Computed values

* CoPt3Ni4 (space group P4/mmm): DFT (PBEsol) electronic density of states near the Fermi level (within about 0.2 eV) 1.419 states/eV per atom, spin polarization near the Fermi level -55.65 %, G_VRH 104.2 GPa, aggregate Young's modulus Y (VRH) 274.1 GPa, C11 413.7 GPa, C12 150.7 GPa
* GeInTi6 (space group No. 187): SCAN+rVV10 electronic density of states near the Fermi level (within about 0.2 eV) 0.758 states/eV per atom